[r²SCAN on r²SCAN+rVV10 geometries] hydroxylated monoclinic HfO₂ (1̄11) facet with 2.3 terminal OH and 2.3 μ-OH groups per nm², surface Hf atom (bonded to 6 O, and to F of the adsorbate; 1.8 Å below the adsorbate-free surface's top heavy atom) beside intact adsorbed SF4, areal coverage of 0.76 per square nanometer (remark: partly dissociated, with a bond stretched by over 18%; at best metastable, as a reacted form is lower): Bader charge on Hf in the ground state = 2.70 e, final-state partial charge on Hf from Bader analysis, including the charge of the core hole = 2.85 e